[r2SCAN meta-GGA] monolayer GeSe (SnS type), optimized from a polar starting geometry (remark: not checked against measurements): length of the armchair lattice vector = 4.753 Å, lattice constant along the zigzag (ZZ) axis = 3.753 Å, height difference h between the uppermost and lowermost atomic planes = 2.61 Å, in-plane polar displacement of the cations along the armchair (AC) direction = 0.648 Å, in-plane 2D electric polarization = 513 pC/m, effective charge from the dipole moment per metal atom divided by its polar displacement = 4.4 e
[DFT-LDA] monolayer GeS (SnS type), +2% armchair strain, transverse lattice parameter fixed, optimized from a polar starting geometry (remark: not checked against measurements): length of the armchair lattice vector = 4.044 Å, lattice constant along the zigzag (ZZ) axis = 3.715 Å, height difference h between the uppermost and lowermost atomic planes = 2.42 Å, in-plane polar displacement of the cations along the armchair (AC) direction = 0.369 Å, in-plane 2D electric polarization = 385 pC/m, effective charge from the dipole moment per metal atom divided by its polar displacement = 4.9 e
[r2SCAN+rVV10] SnS-type phase of monolayer SnS, strained by +4% along zigzag and clamped along armchair, atoms relaxed from a polar structure (remark: not checked against measurements): length of the armchair lattice vector = 4.336 Å, lattice constant along the zigzag (ZZ) axis = 4.123 Å, height difference h between the uppermost and lowermost atomic planes = 2.89 Å, in-plane polar displacement of the cations along the armchair (AC) direction = 0.453 Å, in-plane 2D electric polarization = 326 pC/m, effective charge from the dipole moment per metal atom divided by its polar displacement = 4.0 e